AlMoO4 (No. 2)
functional: r²SCAN+U
calculated density: 5.21 g/cm^3

KLi2AuO2 (Pnnm)
functional: DFT-r2SCAN
calculated density: 5.59 g/cm^3
ΔE vs. competing phases: 62 meV per atom
E_coh per atom: 3.59 eV/atom